Calculated properties

Calculations on the baddeleyite-type HfO2 (010) surface (10.3 Å thick layer) with RPBE yield an electron affinity of 1.14 eV. Experimentally, HfO2 (phase not stated) has an electron affinity of 2.7 eV. With RPBE+D3, we obtain for a (001) thin film of SiO2 (roughly 9 Å in thickness, outermost O sites occupied by Se) an electron affinity of 3.93 eV. Calculations on a nanosheet of ordered W0.5Mo0.5O3 (Pmn2_1) (2 layers thick) with rev-vdW-DF2 yield an electron affinity of 7.81 eV. Calculations on the ordered Cd0.2Zn0.8S0.6Te0.4 (11-20) surface (R3m) (6.2 Å thick layer) with PBE yield an electron affinity of 3.77 eV. With r²SCAN, we obtain for the (010) surface of diaspore (HAlO2) (Pnma) (4.3 Å film) an electron affinity of 4.31 eV. With PBE+D3, we obtain for the Hg6SeTe5 (010) surface (Cm) (20.5 Å thick layer) an electron affinity of 4.69 eV. Calculations on the rutile TiO2 (100) surface (6.9 Å thick layer) with HSE06 yield an electron affinity of 5.08 eV. Experimentally, TiO2 (rutile, P42/mnm) has an electron affinity of 3.9 eV (approximate). Calculations on the ordered Sc0.75In0.25N (110) surface (P4/mmm) (11.4 Å thick layer) with HSE06+D3(BJ)-ATM yield an electron affinity of 2.47 eV. With HSE06@PBE, we obtain for the (010) surface of Al3Ga3As4Sb2 (Cm) (18.8 Å film) an electron affinity of 3.83 eV. With r2SCAN+D3(BJ), we obtain for the GeSe2 (110) surface (I-42d) (12.9 Å thick layer) an electron affinity of 4.70 eV. With rev-vdW-DF2, we obtain for a sheet of MgP2SnS6 (C2) (2 layers) an electron affinity of 4.09 eV. With PBE+D3(BJ), we obtain for the (100) surface of Ba2CaB2O6 (C2/m) (4.2 Å film) an electron affinity of 0.67 eV.